Pt1 S6 Ta2 (C2/m, monoclinic), Sb atom occupying a S lattice site (site 2 of 3), substituted fraction x = 1/18 by r²SCAN+D3(BJ) -> energy of substitution 2.27 eV
Zr3Sn, (001) film, about 10 Å thick, with Ge for the outermost Sn by DFT (PBEsol) -> work function φ 3.94 eV
Ga4 N1 P2 Sb1(11-20) surface (P3m1, trigonal), 9.5 Å thick film by r²SCAN+D3(BJ)-ATM -> ionization potential (IP) 4.80 eV
Hg1 S3 Sn2(100) surface (I4/mmm, tetragonal), 5.9 Å thick film by MVS -> electronic DOS in a window of about ±0.2 eV centered on the Fermi energy 0.313 states/eV per atom